When the Ti4Ta2C5(110) surface (C2/m, no. 12) (4.4 Å thick) is calculated with AM05 (remark: doubtful: it includes the strain energy of another functional's geometry), the surface energy γ is 3.36 J m-2.
When the Y2Pd2In(100) surface (P4/mbm, no. 127) (11.5 Å thick) is calculated with optB86b-vdW (remark: doubtful: it includes the strain energy of another functional's geometry), the surface energy γ is 1.52 J m-2.
We ran r²SCAN+D3(BJ) on the MgAg2SiS4(100) surface (I-42m, no. 121) (8.2 Å thick) and found that its surface energy γ is 1.13 J m-2.
When the BeSnSb2(110) surface (I-42d, no. 122) (10.7 Å thick) is calculated with DFT-r2SCAN, the surface energy γ is 0.70 J m-2.
We ran DFT-PBEsol on the MoRh3Zn2(101) surface (P4/mmm, no. 123) (10.9 Å thick) and found that its surface energy γ is 2.42 J m-2.
We ran PET-OMAD-S (machine-learned potential) on the Sr5Mg(10-10) surface (R32, no. 155) (6.0 Å thick) and found that its surface energy γ is 0.27 J m-2.
When the SrTiO3(010) surface (P21/m, no. 11) (7.7 Å thick) is calculated with DFT-r2SCAN, the surface energy γ is 0.83 J m-2.
We ran DFT-HSE06 on the SrMg2In6(100) surface (Immm, no. 71) (8.9 Å thick) (remark: doubtful: it includes the strain energy of another functional's geometry) and found that its surface energy γ is 0.64 J m-2.
When the ZrNiCuAl(11-20) surface (P-6m2, no. 187) (8.3 Å thick) is calculated with DFT-PBEsol, the surface energy γ is 2.12 J m-2.
We ran HSEsol on the Mg3Ag3Zn2(010) surface (Immm, no. 71) (11.2 Å thick) (remark: doubtful: it includes the strain energy of another functional's geometry) and found that its surface energy γ is 0.94 J m-2.
When the ordered AlP0.5Sb0.5(11-20) surface (R3m, no. 160) (6.2 Å thick) is calculated with MACE-MPA-0+D3(BJ) (machine-learned potential), the surface energy γ is 0.75 J m-2.
We ran DFT-r2SCAN on the (100) surface of TaPd2Cu (I4/mmm) (7.7 Å film) and found that its surface energy γ is 2.29 J m-2.
We ran DFT (LDA) on the Mg2Pd2In3(110) surface (C2/m, no. 12) (7.8 Å thick) (remark: doubtful: it includes the strain energy of another functional's geometry) and found that its surface energy γ is 0.89 J m-2.
We ran PET-MAD-S 1.6+D3(BJ) (machine-learned potential) on the K2AgVS4(010) surface (Fddd, no. 70) (16.1 Å thick) and found that its surface energy γ is 0.42 J m-2.
When the V5Cr4(100) surface (I4/mmm, no. 139) (8.7 Å thick) is calculated with DFT-r2SCAN, the surface energy γ is 3.68 J m-2.
We ran DFT-r2SCAN on the (11-20) surface of MgSc4AgZn2 (R-3m) (7.2 Å film) and found that its surface energy γ is 1.32 J m-2.